First-principles data

According to PBEsol, Ir$_{2}$CoZn(11-20) (R3m) (8.1 Å thick) has a calculated VBM–CBM gap of 0.00 eV. At the MACE-MPA-0 (machine-learned potential) level, La$_{4}$Pt$_{2}$Pd$_{2}$AsP$_{3}$ (Imm2) shows a cell volume per atom of 21.7 Å3/atom. At the PBEsol level, CoPd$_{3}$Ni$_{3}$ (Imm2) shows an aggregate compressional wave velocity V$_{P}$ of 5.530 km s⁻¹, a transverse elastic wave velocity in the polycrystal of 2.813 km s⁻¹ and an elastic-constant Debye temperature T$_{D}$ of 406.1 K. At the PET-MAD-S 1.6+D3(BJ) (machine-learned potential) level, Bi$_{4}$SeS$_{2}$Te$_{3}$ (Pm) shows an arithmetic mean of the Voigt and Reuss shear moduli of 18.17 GPa, a Hill Young's modulus E$_{H}$ of 45.57 GPa, a maximum zone-centre phonon frequency ω$_{max}$ of the modelled cell of 238.1 cm⁻¹, a mixing enthalpy with respect to R3m Bi$_{4}$Se$_{3}$Te$_{3}$ and R3m Bi$_{4}$S$_{3}$Te$_{3}$ of 0.751 meV/atom and a ν$_{H}$ of 0.254. At the MACE-MPA-0 (machine-learned potential) level, Ru$_{2}$Ni$_{3}$AlSi$_{4}$ (Cmmm) (remark: doubtful: the cell and its end members may not have kept one structure) shows a mixing enthalpy with respect to Cmmm Ru$_{2}$Ni$_{3}$Al$_{5}$ and Cmmm Ru$_{2}$Ni$_{3}$Si$_{5}$ of -36.04 meV/atom. According to HSE06, Sb substituting for Co in B20 CoSi (P213) (25% Sb) has a calculated energy gap between occupied and unoccupied states of 0.000 eV. According to HSE06, a neutral Ga vacancy (site 3 of 5) in Y3TiGa12 (P4/mmm) (32-atom cell) has a DOS near E$_{F}$ (about ±0.4 eV) of 0.342 states/eV per atom. At the LDA level, Pd5Ag2Au (Cmmm) shows a cell volume per atom of 14.9 Å3/atom.